baddeleyite-type hafnium(IV) oxide, Co interstitial, M_tot = 1 μ_B at q = 0, M_tot = 0 μ_B at q = -1 by HSE06 hybrid DFT -> mass-weighted displacement ΔQ between the charge states (0/-1) 2.75 amu^½ Å, largest displacement of an atom between the charge states (0/-1) 0.18 Å